DFT results

zinc gallium telluride (ZnGa2Te4) (P-42m, No. 111)
functional: GGA-PBEsol
remark: doubtful
relative permittivity εr (electronic contribution, averaged over directions): 11.42
n_avg (long-wavelength limit, mean over directions): 3.379